Formula & Symmetry & Theory & Result \\
\hline
C10H20O6 & P2_1 & r²SCAN+rVV10 & electron effective mass along the b axis 0.98 m₀; effective mass of electrons along the crystallographic a axis 1.2 m₀ \\
BiMnSbO6 & P-31c & r²SCAN+U & conduction-band effective mass parallel to the ab plane 1.7 m₀; electron effective mass me* along the c direction 0.97 m₀ \\